Q: What does a mean-field microkinetic model on optB88-vdW//rev-vdW-DF2 (worse than guessing on published processes) give for thermal atomic layer deposition of TiSi2 from Ti(N(CH3)2)4 and SiH2I2 (pulsed in that order) on C54-TiSi2(131) (lattice axes a < b < c) terminated by both Si and Ti (doses: 10 Pa for 2 s then 100 Pa for 10 s, with 5 s purges) (remark: this model missed its lab check; the model has no sink for the precursor's carbon, so any that stays limits growth; saturation is unsure, as dense layers rebuild the surface; no growth of TiSi2, with solid C favoured; that may be false, as this functional puts deposition too far uphill)?
A: The net growth per cycle (GPC) of Si at 200 °C is 0.00 atoms/nm², the net growth per cycle (GPC) of Ti at 200 °C is 0.00 atoms/nm², the net growth per cycle (GPC) of Si at 300 °C is 0.21 atoms/nm², the net growth per cycle (GPC) of Ti at 300 °C is 0.11 atoms/nm², the net growth per cycle (GPC) of Si at 400 °C is 0.25 atoms/nm² and the net growth per cycle (GPC) of Ti at 400 °C is 0.12 atoms/nm².